Simulation summary

| Compound | System | Theory | Remark | Result |
|---|---|---|---|---|
| amorphous SiO2 with 4.1 OH per nm² | reaction O-H* + HfCl4 → O-HfCl3* + HCl at a full inhibitor layer of dichlorodimethylsilane (bound by SiMe2Cl2 + H* → SiC2H6Cl* + HCl; 2.8 per nm²), less one molecule per cell,, 1.45 nm² cell, gas at 10 Pa | transition-state theory on HSE06-D3(BJ)//r2SCAN+rVV10 | not checked against measurements; one patch of a glass that a learned potential made; the slab has a lower form; with estimated vibrations | log10 of the net rate per site in s⁻¹ at 150 °C, ignoring competing reactions 2.7; log10 of the net rate per site in s⁻¹ at 250 °C, ignoring competing reactions 2.1; log10 of the net rate per site in s⁻¹ at 350 °C, ignoring competing reactions 1.7 |
| amorphous HfO2 with 6.7 OH per nm² | reaction O-H* + Hf(NMe2)4 → O-Hf(NMe2)3* + HNMe2 (Hf(NMe2)4 = tetrakis(dimethylamido)hafnium), 1.19 nm² cell, gas at 10 Pa | transition-state theory on HSE06-D3(BJ)//r2SCAN+rVV10 | r2SCAN+rVV10 missed its lab check on sticking probabilities; a lower path may exist; includes a rearrangement of the surface; one patch of a glass that a learned potential made; with estimated vibrations | log10 of the net rate per site in s⁻¹ at 150 °C, ignoring competing reactions 4.1; log10 of the net rate per site in s⁻¹ at 250 °C, ignoring competing reactions 4.1; log10 of the net rate per site in s⁻¹ at 350 °C, ignoring competing reactions 4.0; log10 of the net rate per site in s⁻¹ at 450 °C, ignoring competing reactions 4.0 |
| bare TiN(100) | reaction SiMe3(NMe2) → SiMe3* + NMe2* (SiMe3(NMe2) = (dimethylamino)trimethylsilane), 1.16 nm² cell, gas at 10 Pa | transition-state theory on rev-vdW-DF2//r2SCAN+rVV10 | this method missed its lab check on sticking probabilities; the product can fall back, so it assumes a further step that takes 1 s; with estimated vibrations | log10 of the net rate per site in s⁻¹ at 150 °C, ignoring competing reactions -12.8; log10 of the net rate per site in s⁻¹ at 250 °C, ignoring competing reactions -13.5; log10 of the net rate per site in s⁻¹ at 350 °C, ignoring competing reactions -13.9; log10 of the net rate per site in s⁻¹ at 450 °C, ignoring competing reactions -14.2 |
| bare tungsten(110) | reaction [S]* + Hf(OiPr)4 → OiPr* + [S]Hf(OiPr)3* (Hf(OiPr)4 = tetraisopropoxohafnium) at a full inhibitor layer of butanethiol (bound by BuSH → C4H9* + S* + ½ H2; 2.7 per nm²), 1.48 nm² supercell, gas pressure 10 Pa | transition-state theory on optB88-vdW//r2SCAN+rVV10 | not checked against measurements; an unconfirmed saddle; its electronic state is in doubt; the product can fall back, so it assumes a further step that takes 1 s; with estimated vibrations | log10 of the net rate per site in s⁻¹ at 150 °C, ignoring competing reactions -12.2; log10 of the net rate per site in s⁻¹ at 250 °C, ignoring competing reactions -13.5; log10 of the net rate per site in s⁻¹ at 350 °C, ignoring competing reactions -14.3 |